GaMnFe₂ (P4/mmm, No. 123) by r2SCAN meta-GGA -> magnetisation μ₀M with spins free to rotate 1.40 T, ΔE = E(FM) − E(lowest order, noncollinear included) 28 meV per magnetic atom
MoOsNaO₆ (P3, No. 143) by r²SCAN+U -> magnetisation μ₀M with spins free to rotate 0.00 T, net magnetization per magnetic atom after relaxation of the spin directions 0.00 μB
Fe₂CoBa₂O₇ (P4̄2₁m, No. 113) by r²SCAN+U -> magnetisation μ₀M with spins free to rotate 0.17 T, net magnetization per magnetic atom after relaxation of the spin directions 0.97 μB
B2 ZnMn (Pm3̄m, No. 221) by r2SCAN meta-GGA -> magnetisation μ₀M with spins free to rotate 0.95 T, ΔE = E(FM) − E(lowest order, noncollinear included) 92 meV per magnetic atom
FeMn₂Ge (P4/mmm, No. 123) by DFT-LDA -> magnetisation μ₀M with spins free to rotate 1.18 T, ΔE = E(FM) − E(lowest order, noncollinear included) 26 meV per magnetic atom
Co₃CdS₄ (P4̄3m, No. 215) by r2SCAN meta-GGA -> magnetisation μ₀M with spins free to rotate 0.00 T, net magnetization per magnetic atom after relaxation of the spin directions 0.00 μB
Mn2Ir2Al (I4/mmm) by r2SCAN meta-GGA -> magnetisation μ₀M with spins free to rotate 0.00 T, ΔE = E(FM) − E(lowest order, noncollinear included) 351 meV per magnetic atom
spinel zinc iron oxide by r²SCAN+U -> magnetisation μ₀M with spins free to rotate 0.00 T, net magnetization per magnetic atom after relaxation of the spin directions 0.00 μB
MnNaGe (P4/nmm, No. 129) by DFT-LDA -> magnetisation μ₀M with spins free to rotate 0.00 T, ΔE = E(FM) − E(lowest order, noncollinear included) 53 meV per magnetic atom
IrMn₂Ge (P4/mmm, No. 123) by DFT-LDA -> magnetisation μ₀M with spins free to rotate 0.51 T, ΔE = E(FM) − E(lowest order, noncollinear included) 58 meV per magnetic atom
Ir2MnAl (P4/mmm) by r2SCAN meta-GGA -> magnetisation μ₀M with spins free to rotate 0.00 T, ΔE = E(FM) − E(lowest order, noncollinear included) 70 meV per magnetic atom
ZrCu₂F₁₀ (P6̄m2, No. 187) by r2SCAN meta-GGA -> magnetisation μ₀M with spins free to rotate 0.00 T, ΔE = E(FM) − E(lowest order, noncollinear included) 161 meV per magnetic atom
Mn₃SrO₄ (I4̄2m, No. 121) by r²SCAN+U -> magnetisation μ₀M with spins free to rotate 0.05 T, ΔE = E(FM) − E(lowest order, noncollinear included) 101 meV per magnetic atom
FeSc4Al3O12 (P-6m2) by r²SCAN+U -> magnetisation μ₀M with spins free to rotate 0.00 T, net magnetization per magnetic atom after relaxation of the spin directions 0.00 μB